First-principles data

With r²SCAN with semicore states, we obtain for a Zn atom (bonded to 5 O at 1.99 to 2.16 Å) in a-In-Zn-O (cation ratio In:Zn = 1:5) (quenched, defect-free, sample ID 5) (remark: such values missed their lab check; a learned potential made the glass; the sign means little, as η is near 1) a nuclear quadrupole coupling constant C_Q of ⁶⁷Zn of 12.1 MHz.